DFT results

Rb2TeSe4 [C2/m, #12] by perturbation theory for the dielectric response (r2SCAN) => high-frequency dielectric constant ε_∞ used in the polaron model 7.13